First-principles data

At the r2SCAN level, wurtzite SiGe (remark: doubtful) shows a me* of 0.28 m0.

According to PBEsol, HfTi2GeO8 (Imm2) has a me* of 0.87 m0.

At the r2SCAN level, InScAl2Sb4 (Pmm2) shows a me* of 0.59 m0.

At the r2SCAN+rVV10 level, 2H-MoTe2 (P63/mmc) (+3.6% axial strain in the [1-100] direction) (remark: doubtful) shows a me* of 0.58 m0.